[rev-vdW-DF2] bilayer of ZrSSe (Se-Zr-S from the bottom) on ZrS2 in AbC CaB stacking, anion positions in capital letters, lowest plane first, strained to remove the lattice mismatch (remark: not checked against measurements; sensitive to the choice of valence shells): relative energy with respect to AbC AbC stacking = 82.62 meV per unit cell, distance from the top atomic plane of the lower layer to the bottom atomic plane of the upper layer = 3.524 Å
[r²SCAN] ruthenium monosilicide (RuSi) in Pm-3m, cubic, vacancy-assisted vanadium migration, substituting for Si, as a complex with a vacant Si site (remark: not checked against measurements; the lone guest isn't fully relaxed): impurity–vacancy binding energy (positive if attractive) = 0.09 eV
[PBEsol on HSE06 geometries] ZrSiO4 in I41/amd, F on O's site next to a vacancy of O, charge 0, spin 1/2, about Cs symmetry, nucleus: Zr with 7 O at 2.08 to 2.29 Å and 1 F at 2.09 Å, 4.37 Å from the atom with the most spin (remark: hardly checked against measurements for such a metal; this charge is never the stable one; the orbital term is left out, and may be large; the isotropic part lacks core polarization): ⁹¹Zr dipolar hyperfine term T (A∥ = a_iso + 2T) = -1.26 MHz
[HSE06] rutile germania in P4_2/mnm, tetragonal, Mn at an interstitial site (remark: a lower state may be missing; less sure for a partly filled d or f shell; the host's gap may be too narrow; this method missed its lab check): transition level (+3/+4) above Ev = 0.47 eV, transition level (+3/+4) below Ec = 3.31 eV, triple donor level (+2/+3) above Ev = 2.29 eV, triple donor level (+2/+3) below Ec = 1.49 eV, double donor level (+1/+2) above Ev = 3.02 eV, double donor level (+1/+2) below Ec = 0.76 eV
[HSE06] ordered Ga0.25Al0.75P in P-43m, cubic, B substitutional on Ga, chemically ordered alloy: sole stable charge state = 0.00 e
[HSE06] O vacancy with added H near the interface of orthorhombic Hf0.5Zr0.5O2(100) on amorphous SiO2, d_int = 1.9 Å (in a-SiO2, from interface #1) (remark: one site in one model; one charge is only metastable; the passivant doesn't stay bonded at the defect; this method missed its lab check): (+1/0) charge transition level above the VBM of orthorhombic Hf0.5Zr0.5O2 = 5.76 eV
[HISS + transition-state theory with r2SCAN prefactors] an O vacancy in amorphous In-Ga oxide (In:Ga = 3:1), 180-atom sample no. 6 (remark: a learned potential made the glass; not checked against measurements; corrected for the glass's own relaxation): log10 of the defect diffusion coefficient in cm²/s for charge state +2 at 100 °C = -18.1, log10 of the defect diffusion coefficient in cm²/s for charge state +2 at 200 °C = -14.6, log10 of the defect diffusion coefficient in cm²/s for charge state +2 at 300 °C = -12.3
[HSE06 at r2SCAN's lattice] m-zirconium dioxide, N–Ti complex (N_O–Ti_Zr), charge state +4, 3-fold coordinated O site, C1 symmetry: ⟨d(N–O)⟩ over 2 O neighbors of the defect N = 1.345 Å